bare Ru(0001), reaction Ru(C6H6)(chd) → C12H13Ru* + H* (by C-H scission; Ru(C6H6)(chd) = (benzene)(1,3-cyclohexadiene)ruthenium) at a full inhibitor layer of aniline (bound by aniline → C6H6N* + ½ H2; 1.9 per nm²), less one molecule per cell,, 1.57 nm² cell, gas at 10 Pa / transition-state theory on r2SCAN+rVV10 (remark: not checked against measurements; an unconfirmed saddle; assumes that the H is carried off; with estimated vibrations) / log₁₀ of the net reaction rate per surface site (s⁻¹) at 150 °C, side reactions ignored: 4.2 / log₁₀ of the net reaction rate per surface site (s⁻¹) at 250 °C, side reactions ignored: 4.2 / log₁₀ of the net reaction rate per surface site (s⁻¹) at 350 °C, side reactions ignored: 4.1